Simulation summary

In$_{0.09}$Se$_{0.91}$ glass
functional: r2SCAN+rVV10
remark: a learned potential made the glass
dens.: 4.488 g cm⁻³
Young modulus: 14.3 GPa
average bond distance: 2.461 Å
energy of formation: -0.0370 eV/atom

amorphous Sb51Se49
functional: r2SCAN with HSE06's shift
remark: a learned potential made the glass; this method failed a lab check: Tauc gap, between like materials
computed E$_g$ (Tauc): 0.863 eV

amorphous La63Hf37 oxide
functional: r2SCAN
remark: a learned potential made the glass
ε$_s$: 24.1

silicon calcium oxynitride glass (Ca/(Si+Ca) = 0.34, N/(N+O) = 0.26)
functional: r2SCAN
remark: a learned potential made the glass
ε$_s$: 9.29